Calculated properties

| compound | symmetry | method | result | experiment |
|---|---|---|---|---|
| MgAgAl4 | C2/m, #12 | r²SCAN | CIE 1976 lightness 91; a* 0.00; b* (CIELAB color) -4; colour coordinate C* (CIELAB) 4 | - |
| HfZr3O8 | P-1 | r²SCAN | 5d orbital population per Hf atom (occupied states) 1.6; mean energy of the filled hafnium 5d states measured from the valence band edge -3.33 eV; 4d orbital population per Zr atom (occupied states) 1.7; mean energy of the filled zirconium 4d states measured from the valence band edge -3.29 eV; 2p orbital population per O atom (occupied states) 4.9; mean energy of the filled oxygen 2p states measured from the valence band edge -2.30 eV | - |
| Cs2Li2PaTe4 | C2/m, #12 | r²SCAN+rVV10 | 11 component of the elastic stiffness tensor in Voigt notation 46.5 GPa; 12 component of the elastic stiffness tensor in Voigt notation 12.5 GPa; 13 component of the elastic stiffness tensor in Voigt notation 17.2 GPa; 22 component of the elastic stiffness tensor in Voigt notation 46.8 GPa; 23 component of the elastic stiffness tensor in Voigt notation 17.0 GPa; 33 component of the elastic stiffness tensor in Voigt notation 37.2 GPa | - |
| MgCuP | F-43m, #216 | r²SCAN | energy above the hull (EAH) 57 meV atom⁻¹; E_coh per atom 3.45 eV atom⁻¹; calculated density 4.05 g/cm3 | - |
| C2H9N5O7 | P-1, #2 | r²SCAN+rVV10 | 2p orbital population per N atom (occupied states) 2.8; mean energy of the filled nitrogen 2p states measured from the valence band edge -7.44 eV | - |
| La8Zn2Sn | C2/m | r²SCAN | density of states at the Fermi level with spin-orbit coupling 0.94 per eV per atom | - |
| RbSrMgBr5 | C2/c, #15 | r²SCAN+rVV10 | E_form -2.0 eV atom⁻¹ | - |
| Na6Nb8O15(PO4)5 | R32, #155 | r²SCAN | E_form -2.7 eV atom⁻¹ | - |
| SrPdP | P-6m2 | r²SCAN | V/N 22 Å³/atom | - |
| VCrZn4 | F-43m, #216 | r²SCAN | unscreened intraband plasma energy 2.56 eV; first (lowest) plasmon energy 14.12 eV; total solar absorptance of an opaque surface 49 %; daylight transmittance of a 10 nm film 14 %; mean interband ε″ (800–2500 nm) 12 | - |
| SrLa4Sb5 | Immm | r²SCAN+rVV10 | mean Bader charge on strontium atoms 1.40 e; mean Bader charge on lanthanum atoms 1.59 e; mean Bader charge on antimony atoms -1.55 e | - |
| Cu2MgS2 | P-3m1, #164 | r²SCAN | 11 component of the elastic stiffness tensor in Voigt notation 143 GPa; 12 component of the elastic stiffness tensor in Voigt notation 72.6 GPa; 13 component of the elastic stiffness tensor in Voigt notation 56.5 GPa; 33 component of the elastic stiffness tensor in Voigt notation 161 GPa; 44 component of the elastic stiffness tensor in Voigt notation 43.2 GPa; 14 component of the elastic stiffness tensor in Voigt notation 3.9 GPa | - |
| SrAs2S4 | Cc, #9 | r²SCAN + SOC | bandgap (r2SCAN, SOC included) 1.93 eV | - |
| PtCu4Au3 | I4/mmm | r²SCAN | bulk modulus B 172 GPa | - |
| mercuric chloride | Pnma, #62 | r²SCAN+rVV10 | E_form -0.8 eV atom⁻¹ | formation enthalpy -225 kJ/mol, or -0.777 eV/atom (orthorhombic) |
| La2PdPtCu | P21/m, #11 | r²SCAN | reflectance at a wavelength of 450 nm 44 %; reflectance at a wavelength of 550 nm 44 %; reflectance at a wavelength of 633 nm 46 %; reflectance at a wavelength of 650 nm 47 % | - |